Calculated properties

cubic SrTiO3 [#221] by PET-MAD-S 1.6+D3(BJ) (machine-learned potential) => bulk modulus 180 GPa; vs experiment: bulk modulus 176 GPa (tausonite, powder, isothermal, static compression)
body-centered cubic Mo by DFT (LDA) => bulk modulus 297 GPa; vs experiment: bulk modulus 267 GPa
HgZn4S5 [R3m] by Stillinger-Weber (force field) => bulk modulus 80 GPa
cubic Li2PtCd [#216] by DFT-PBEsol => bulk modulus 75 GPa